First-principles data

At the LDA level, Pb substituting for Mo in W4Mo (I4/m) (1 in 5) shows a density of states within about 0.4 eV of the Fermi level of 0.516 states/eV per atom.
According to HLE17, K2Ir2Te3Se (Cm) (remark: doubtful) has a mean electron effective mass of 0.35 m_e.
At the SevenNet-0+D3(BJ) (machine-learned potential) level, Ba₃SiS₂O₃ (No. 160) (remark: doubtful: the cell and its end members may not have kept one structure) shows an energy of mixing from Ba3SiO5 and Ba3SiS5 in the P-43m structure of -7.994 meV/atom.
According to r2SCAN, an arsenic atom occupying a gallium lattice site in Nb₂GaC MAX phase (No. 194) (1 in 8) has a density of states within about 0.4 eV of the Fermi level of 0.418 states/eV per atom.
According to HSE06, N substituting for O in ReOCl4 (I4) (1 in 5) has a calculated gap between filled and empty levels of 1.018 eV, a net spin moment of the cell of 4 μB and a largest spin moment on one atom of 0.426 μB.
According to r2SCAN, S substituting for Te (site 1 of 2) in Be4SeTe3 (P-4m2) (1 in 24) has a substitution energy of -1.12 eV.
According to LDA, Ti₂N₂O (No. 36) has a shear modulus (Hill average) of 25.02 GPa, a Young's modulus (Hill average) of 68.81 GPa, a Poisson's ratio (Hill average) of 0.375, a longitudinal speed of sound in a polycrystal of 6.534 km/s and a transverse speed of sound in a polycrystal of 2.920 km/s.
According to HSE06, La₄AgAuSi₄ (No. 8) has a calculated band gap of 0.00 eV.
According to HSE06, Zn substituting for Al (8-fold site) in BaGa4Al3 (P4/mmm) (16.7% Zn) (remark: doubtful: the k-mesh, or the interpolation on it, may be too coarse) has a density of states within about 0.4 eV of the Fermi level of 0.216 states/eV per atom.
According to LDA, MgHgZnTe₃ (No. 8) has a hole mass (harmonic mean over directions) of 0.154 m_e.
At the SevenNet-l3i5 (machine-learned potential) level, a neutral hydrogen interstitial in SnSi₁₃ (No. 119) (28-atom cell, Sn-rich) shows a formation energy of 0.96 eV.
According to r2SCAN, NiIn₂ (No. 70) has a volume of 18.3 Å³/atom.
According to PBEsol, PtAgBi₂ (No. 164) has a density of states within about 0.2 eV of the Fermi level of 0.356 states/eV per atom and a mean Fermi velocity of 7.704 10⁵ m/s.
According to PET-OMat-S (machine-learned potential), a silver atom occupying a palladium lattice site (site 1 of 4) in Pd₉Al₂Bi (No. 123) (1 in 36) has a substitution energy of 0.67 eV.
At the DD-r2SCANH level, TaCoSi (F-43m) shows a calculated widest gap near the Fermi level of 1.733 eV and a calculated gap between filled and empty levels of 1.733 eV.
At the r2SCAN+SOC level, the (110) surface plane of ScTe (No. 129) (8.4 Å film) (remark: doubtful: it includes the strain energy of another functional's geometry) shows a surface energy of 0.42 J/m2.
At the LDA level, Ge₃SSeTe (No. 8) shows a calculated widest gap near the Fermi level of 0.306 eV and a calculated gap between filled and empty levels of 0.306 eV.
At the r2SCAN level, a (100) film of Co3Si (about 8 Å thick, with Ni for the outermost Co) shows a net magnetic moment of 0.78 μB/atom.
At the HSE06 level, Te substituting for Se in a sheet of Mg2SeI2 (1 in 9) shows an electron affinity of 3.27 eV.
At the r2SCAN level, Ag₆CdHg₂Sn₃S₆Se₆ (No. 1) shows a formation energy of -0.31 eV/atom.
At the PBEsol level, TaMo2 (P4/mmm) shows a bulk modulus of 259 GPa.
According to r2SCAN+rVV10, the (100) surface plane of Sr₂NiH₅ (No. 107) (5.2 Å film) has a calculated band gap of 0.00 eV.
According to LDA, a two-dimensional crystal of Au₂BrI (No. 101) (2 layers) (remark: doubtful) has an electron affinity of 3.34 eV.
At the WC level, a phosphorus atom occupying a selenium lattice site (next to 4 Hg) in Hg₂ZnSe₃ (No. 156) (1 in 12) shows a calculated gap between filled and empty levels of 0.000 eV.